Computed values

intermetallic TaNbCo3Ga (P-6m2, no. 187), uniaxial strain ε = -0.8% along [0001]
functional: PBE
length of lattice vector a: 4.918 Å
lattice parameter c: 7.610 Å
ρ_calc: 10.84 g/cm³
average nearest-neighbor distance: 2.494 Å
minimum distance from Ga to its nearest neighbors: 2.405 Å
longest Ga bond length in the first coordination shell: 2.409 Å

HfZrNbN3 (hafnium zirconium niobium nitride) (I4mm, no. 107)
functional: PBEsol
length of lattice vector a: 3.164 Å
lattice parameter c: 13.47 Å
ρ_calc: 9.970 g/cm³
average nearest-neighbor distance: 2.199 Å
minimum distance from N to its nearest neighbors: 2.146 Å
longest N bond length in the first coordination shell: 2.340 Å

intermetallic Au3CuSn4 (C2/m, no. 12)
functional: PBE
length of lattice vector a: 13.31 Å
b-axis lattice constant: 4.385 Å
lattice parameter c: 7.549 Å
ρ_calc: 10.33 g/cm³
average nearest-neighbor distance: 2.763 Å
β (conventional cell): 124.5 deg

HfPtSe3Te (P3m1)
functional: PBE+D3(BJ)
length of lattice vector a: 3.791 Å
lattice parameter c: 11.40 Å
ρ_calc: 8.635 g/cm³
average nearest-neighbor distance: 2.631 Å
minimum distance from Te to its nearest neighbors: 2.626 Å
longest Te bond length in the first coordination shell: 2.626 Å

Ge1 Hf1 Si1 Zr1 (Pm, no. 6)
functional: r2SCAN
length of lattice vector a: 5.320 Å
b-axis lattice constant: 3.783 Å
lattice parameter c: 7.547 Å
ρ_calc: 8.646 g/cm³
average nearest-neighbor distance: 2.614 Å
β (conventional cell): 110.5 deg

zinc indate (ZnIn2O4) (Pnma, no. 62), uniaxial strain ε = -1.2% along [100]
functional: PBEsol
length of lattice vector a: 10.30 Å
b-axis lattice constant: 3.302 Å
lattice parameter c: 10.59 Å
ρ_calc: 6.622 g/cm³
average nearest-neighbor distance: 1.998 Å
minimum distance from O to its nearest neighbors: 1.841 Å

CsCoV2O7 (cesium cobalt vanadium oxide) (P2/c, no. 13)
functional: PBE+U
length of lattice vector a: 9.161 Å
b-axis lattice constant: 4.808 Å
lattice parameter c: 6.897 Å
β (conventional cell): 100.6 deg

Pb2HfTiO6 (lead hafnium titanium oxide) (P4/mmm, no. 123)
functional: PBE
length of lattice vector a: 4.093 Å
lattice parameter c: 8.086 Å
ρ_calc: 9.030 g/cm³
average nearest-neighbor distance: 2.163 Å

CdHgZn2S4 (cadmium mercury zinc sulfide) (Cm, no. 8)
functional: r2SCAN
length of lattice vector a: 14.90 Å
b-axis lattice constant: 3.967 Å
lattice parameter c: 6.864 Å
ρ_calc: 5.273 g/cm³
average nearest-neighbor distance: 2.386 Å
β (conventional cell): 117.4 deg

C2 Si3 (R3m, no. 160), under biaxial strain of -4.5% in the (0001) plane
functional: rev-vdW-DF2
length of lattice vector a: 2.987 Å
lattice parameter c: 43.28 Å
ρ_calc: 3.225 g/cm³
average nearest-neighbor distance: 1.900 Å
minimum distance from C to its nearest neighbors: 1.604 Å
longest C bond length in the first coordination shell: 1.891 Å

HfTi4N5 (Immm), at 12 GPa
functional: PBE
length of lattice vector a: 3.011 Å
b-axis lattice constant: 4.264 Å
lattice parameter c: 15.06 Å
ρ_calc: 7.556 g/cm³
average nearest-neighbor distance: 2.104 Å
minimum distance from N to its nearest neighbors: 2.091 Å

TiTaNbC3 (titanium tantalum niobium carbide) (I4mm, no. 107), uniaxial strain ε = +0.5% along [110]
functional: r2SCAN
length of lattice vector a: 3.144 Å
lattice parameter c: 13.27 Å
ρ_calc: 9.059 g/cm³
average nearest-neighbor distance: 2.173 Å
minimum distance from C to its nearest neighbors: 2.159 Å
longest C bond length in the first coordination shell: 2.295 Å